DFT results

PdCoSi₄ (P4/mmm) by SevenNet-l3i5 (machine-learned potential) (remark: doubtful: it relaxed to a cell whose proportions differ from the given one's by over 8%) → energy of formation -0.39 eV per atom
SrGeCO (P3m1) by SCAN → hole mass (harmonic mean over directions) 1.849 m_e
TaMo (Cmmm), +3.6% [100]/[010] shear strain by PET-MAD-S 1.6 (machine-learned potential) (remark: without LO-TO splitting) → top optical phonon 186 cm⁻¹
P-aurous bromide, +2.4% equibiaxial strain in (001), other strain components zero by r2SCAN+D3(BJ) → hole mass (harmonic mean over directions) 0.693 m_e, energy relative to the unstrained cell 3.865 meV/atom, mean in-plane stress, positive in tension 0.902 GPa
W2Mo3 (R-3m), at 10 GPa by rSCAN → density of states within about 0.2 eV of the Fermi level 0.713 states/eV per atom
HfTaNb2C4 (Cmmm) by DFT-PBEsol (remark: doubtful: it includes the strain energy of another functional's geometry) → energy of formation -0.75 eV per atom
CuInBr₄ (C2/m), external pressure of 1 GPa by PBE+D3 → calculated smallest direct gap 0.267 eV
Y₃GaAl₂N₆ (P3m1) by DFT-PBEsol (remark: doubtful) → hole mass (harmonic mean over directions) 2.641 m_e
Ta3Nb3CN5 (Cm), +1.6% biaxial strain in the (001) plane by DFT-PBE → density of states within about 0.4 eV of the Fermi level 0.281 states/eV per atom
Au₃Ag₃Sn₂ (P6̄m2) by PBE+D3 (remark: doubtful: it includes the strain energy of another functional's geometry) → energy of formation 0.01 eV per atom
Sr₂BiAsO₆ (I4/m) by DFT-PBE → volume 14.1 Å³ per atom
FeNi (R-3m) by vdW-DF-cx → net moment 1.56 μB per atom [experiment: Fe0.5Ni0.5 (alloy, Fm-3m): saturation moment per atom = 1.56 μB (single crystal, 300 K, disordered, volume magnetization)]
NaLaZr2O6 (Pmma), Pmma order with 33% unlike pairs by WC (remark: doubtful: it includes the strain energy of another functional's geometry) → energy of formation -3.37 eV per atom
half-Heusler TaFeSb by PET-OMat-S (machine-learned potential) → shear modulus (Hill average) 80.55 GPa, Young's modulus (Hill average) 209.4 GPa, elastic constant C11 323.2 GPa, elastic constant C12 100.2 GPa, elastic constant C44 64.66 GPa, Poisson's ratio (Hill average) 0.300
MnRuPt₃Ni₃ (P4mm), under biaxial strain of +3% in the (001) plane by DFT-PBE → density of states within about 0.2 eV of the Fermi level 1.232 states/eV per atom, spin polarisation near the Fermi level -11.78 %, largest spin moment on one atom 3.640 μB, energy relative to the unstrained cell 16.73 meV/atom, mean in-plane stress, positive in tension 6.125 GPa
Hf₂CrN₃ (C2/c) by DFT-r2SCAN → calculated band gap 0.00 eV